Simulation summary

Within PBEsol, BaGe₃ (10-11) (P6₃/mmc, #194) (thickness t = 3.8 Å) is found to have a surface energy of 0.56 J/m². Within PBEsol, Mg2SnSiO6 (R3) (remark: doubtful) is found to have a hole mass (harmonic mean over directions) of 2.078 m_e. A neutral vacancy on the silicon sublattice (next to 4 Co, 3 Ni and 6 Si) in NiCoSi₂ (P2₁, #4) (supercell of 32 atoms) was studied in r2SCAN, where its density of states within about 0.4 eV of the Fermi level equals 0.332 states/eV per atom. A (010)-oriented film of AlBa₂As (thickness ≈ 8 Å, indices referred to the ordered cell, Ga substituted for the outermost Al) was studied in PBE, where its mean distance to the nearest neighbour equals 3.024 Å, its height between the outermost atoms equals 5.193 Å and its distance from a replaced site to the nearest atom of the rest of the film equals 2.652 Å.